optB88-vdW//rev-vdW-DF2 run on reaction Ir(MeCp)(cod)* → Ir(cod)* + (MeCp)* on Ir(100), cod: 1,5-cyclooctadiene (remark: the same calculation in rev-vdW-DF2 missed its lab check; the path may rise further; only an estimate, as no saddle converged) finished: E_a from the adsorbed reactant = 0.19 eV, energy of the activated complex relative to the reactant in the gas phase = -1.52 eV
r²SCAN+rVV10//rev-vdW-DF2 run on elementary step *CH3CH(CH3)OH → *CH3CH(CH2)OH + *H on Rh(111) in the presence of 1.9 adsorbed MeCp per nm², 1.57 nm² surface supercell (remark: the same calculation in rev-vdW-DF2 missed its lab check on clean surfaces' barriers; the slab's lower magnetic state isn't used) finished: E_a from the adsorbed reactant = 0.65 eV
optB88-vdW//rev-vdW-DF2 run on AlHF2* → AlHF* + F* on the Al-terminated Ni2Al3(10-11) surface (remark: the same calculation in rev-vdW-DF2 missed its lab check) finished: E_a from the adsorbed reactant = 0.55 eV, energy of the activated complex relative to the reactant in the gas phase = -1.88 eV
rev-vdW-DF2 run on surface reaction SiH2Cl2* → SiHCl2* + H* on silicon-terminated NbSi2(10-12) precovered with 7.8 CH3O/nm², 1.53 nm² surface supercell (remark: this method missed its lab check on clean surfaces' barriers; the surface itself rearranges; an adsorbed state may be short-lived; it may split as it lands; the saddle has no imaginary mode on a rigid slab; the layer rearranges into a higher form than its reference, and a lower one may exist) finished: E_a from the adsorbed reactant = 1.39 eV
rev-vdW-DF2 run on HCN* → CH* + N* on the Al-terminated D0₂₃ ZrAl3(110) surface (remark: this method missed its lab check) finished: E_a from the adsorbed reactant = 0.58 eV, energy of the activated complex relative to the reactant in the gas phase = -1.29 eV
optB88-vdW//rev-vdW-DF2 run on the reaction SiHF* → SiH* + F* on Si-terminated ZrSi2(021) (axes c < a < b) (remark: the same calculation in rev-vdW-DF2 missed its lab check; the barrier may be too low, as DFT didn't follow the whole path) finished: E_a from the adsorbed reactant = 0.54 eV
rev-vdW-DF2 run on the reaction SiCl2CH3* → SiClCH3* + Cl* on Si-terminated HfSi(210) (axes b < c < a) (remark: this method missed its lab check) finished: E_a from the adsorbed reactant = 0.09 eV
rev-vdW-DF2 run on reaction Ru(Me-amd)2(CO)2* → Ru(Me-amd)2(CO)* + CO* on Al-terminated RuAl(100) precovered with 14.9 Al per nm², 1.61 nm² cell, Me-amd: N,N'-dimethylacetamidinate (remark: this method missed its lab check on clean surfaces' barriers; the surface itself rearranges; the saddle has no imaginary mode on a rigid slab; the layer is metastable; an earlier saddle may be higher) finished: E_a from the adsorbed reactant = 0.86 eV
r²SCAN+rVV10//rev-vdW-DF2 run on SiH2F* dissociation to SiHF* and H* on NiSi(010) with mixed Ni/Si termination (indexed with b < a < c) (remark: the same calculation in rev-vdW-DF2 missed its lab check; a bond is so stretched that an adsorbate may be little more than its pieces; the saddle has no imaginary mode on a rigid slab; the barrier may be too low, as DFT didn't follow the whole path) finished: E_a from the adsorbed reactant = 0.22 eV
rev-vdW-DF2 run on reaction TiCpCl3* → Ti(cyclo[CCHCHCHCH])Cl3* + H* on Si-terminated C54-TiSi2(111) precovered with 17.6 Ti per nm², 1.36 nm² surface supercell (remark: this method missed its lab check on clean surfaces' barriers; the program warned about an electronic state; an adsorbed state may be short-lived; it may split as it lands; only an estimate, as no saddle converged; further bonds break past the saddle) finished: E_a from the adsorbed reactant = 0.51 eV
RPBE//rev-vdW-DF2 run on reaction Ta(NH2)Cp2* → Ta(NH2)(Cp)* + (Cp)* on N-terminated ε-TaN(10-11) finished: E_a from the adsorbed reactant = 0.21 eV
r²SCAN+rVV10//rev-vdW-DF2 run on CH3CH2I(ads) → CH2CH2I(ads) + H(ads) on Mo(110) at a PhEt precoverage of 1.7 nm⁻², 1.75 nm² cell, PhEt: ethylbenzene (remark: the same calculation in rev-vdW-DF2 missed its lab check on clean surfaces' barriers; the layer rearranges into a higher form than its reference, and a lower one may exist; the search may have missed a lower arrangement of the layer; the saddle is mainly another motion than the bond's breaking; a reactant or product has no intact minimum; further bonds break past the saddle) finished: E_a from the adsorbed reactant = 0.24 eV